Computed values

Q: What does AM05 give for a neutral Sc vacancy (site 4 of 4) in Sc7AlN8 (Pmmm) (32-atom cell, from the pure elements) (remark: doubtful: it includes the strain energy of another functional's geometry)?
A: The defect formation enthalpy ΔH_f is 9.5 eV.

Task: estimate the PBEsol+SOC result for Ge substituting for Ta in beta-Li3TaO4 (C2/c) (1 in 4).
Answer: net spin magnetic moment per cell 0.999 μ_B, largest single-site spin moment (m_max) 0.386 μ_B and maximum absolute site-resolved orbital moment m_orb 0.002 μ_B

Task: estimate the GGA-PBEsol result for Cr(Mn) in stannite CuMn₂InSe₄ (substituted fraction x = 1/8).
Answer: theoretical HOMO-LUMO gap 0.000 eV and theoretical width of the largest electronic gap close to E_F 0.353 eV

Q: What does HSE give for Ge(Ga) in In₃Ga₂As₃Sb₂ (F222) (substituted fraction x = 1/6)?
A: The substitution energy E_sub is 1.3 eV.

Q: What does GGA-PBEsol give for Nb6Mo5Al (Immm)?
A: The elastic Debye temperature θ_D is 392.1 K.

Task: estimate the WC result for La substituting for Mo (site 2 of 2) in β′-MoO3 (P21/c) (1 in 8) (remark: doubtful: it includes the strain energy of another functional's geometry).
Answer: substitution energy E_sub 3.0 eV

Q: What does GGA-PBEsol give for ScZr₂Bi(110) (Cmcm) (t_film = 8.3 Å)?
A: The density of states N(E) averaged over approximately E_F ± 0.2 eV is 1.335 states/eV per atom.

Task: estimate the GGA-PBEsol result for neutral Pd(Ag) in V₂PdAgS₄ (P3̄m1) (supercell of 32 atoms).
Answer: density of states N(E) averaged over approximately E_F ± 0.4 eV 0.465 states/eV per atom